Q: What does HSE06 give for ScGaN2 (Cm) (+1% uniaxial strain along [010])?
A: The lowest zone-centre optic mode frequency (negative when imaginary) is 137.4 cm^-1.

Task: estimate the r²SCAN result for rhombohedral Cu₃Ir₄ (No. 146) (pressure: 10 GPa).
Answer: lowest zone-centre optic mode frequency (negative when imaginary) 107.0 cm^-1

Q: What does PBEsol+SOC give for rhombohedral OsThH₆ (No. 166)?
A: The lowest zone-centre optic mode frequency (negative when imaginary) is 71.55 cm^-1.

Q: What does HSE06 give for trigonal FeInSrF₆ (No. 156)?
A: The lowest zone-centre optic mode frequency (negative when imaginary) is -102.5 cm^-1.

Task: estimate the PBEsol result for InVSe2 (P-6m2) (+1.5% shear strain between [0001] and [1-100]).
Answer: lowest zone-centre optic mode frequency (negative when imaginary) 18.50 cm^-1

Task: estimate the PBEsol result for cubic InCuNiHf (No. 216) ((001)-plane biaxial strain: -3%, cell clamped out of plane).
Answer: lowest zone-centre optic mode frequency (negative when imaginary) 153.5 cm^-1

Q: What does MACE-MPA-0 (machine-learned potential) give for tetragonal ZnAg₂ (No. 139) (+1.2% equibiaxial strain in (100)) (remark: doubtful: it relaxed to a cell whose proportions differ from the given one's by over 8%)?
A: The lowest zone-centre optic mode frequency (negative when imaginary) is 81.00 cm^-1.

Q: What does PBEsol give for orthorhombic ordered AlP₀.₇₅Sb₀.₂₅ (No. 38) (-1.2% uniaxial strain parallel to [100])?
A: The lowest zone-centre optic mode frequency (negative when imaginary) is 51.73 cm^-1, the direction-averaged lattice contribution to the thermal conductivity at 300 K is 27.67 W/m·K and the orientation-averaged phonon thermal conductivity at 300 K for isotopically pure material is 27.98 W/m·K.

Q: What does SOGGA give for hexagonal HgSrSi (No. 194)?
A: The lowest zone-centre optic mode frequency (negative when imaginary) is 48.79 cm^-1.

Task: estimate the PBEsol result for hexagonal BaCsCO₃F (No. 187).
Answer: lowest zone-centre optic mode frequency (negative when imaginary) 65.62 cm^-1, mean clamped-ion dielectric constant 2.596, zero-frequency electronic refractive index (directional average) 1.611 and refractive index difference ne − no -0.110

Task: estimate the PBEsol result for Ba2ScFeO6 (Fm-3m) (remark: not the ground state).
Answer: lowest zone-centre optic mode frequency (negative when imaginary) 129.3 cm^-1

Task: estimate the MACE-MPA-0 (machine-learned potential) result for Hf3ScTi4P4 (I4mm).
Answer: lowest zone-centre optic mode frequency (negative when imaginary) 93.84 cm^-1